Formula	Case	Functional	Remark	Result
an extra Ga atom in amorphous SiO2	charge +1, Fermi level at mid-gap, mean over cells' lowest sites	PBEsol on r2SCAN geometries	not checked against measurements; a learned potential made the glass	E_sol vs. bulk Ga 0.98 eV; insertion energy relative to an isolated Ga atom -2.09 eV
clean Si-Co-Si trilayer-terminated CoSi2(111)	C atom (in CF; bonded to F, and to 2 Si and 2 Co of the surface) of reacted CF2 (split into CF (on Co and Si) and F (on Si)), adsorbed at an areal density of 0.91/nm²	PBEsol ΔSCF on r2SCAN+rVV10 geometries	its lab check passed, but had no case like this; other products may be lower	C 1s BE (vs. EF, one-point calibration to experiment) 284.90 eV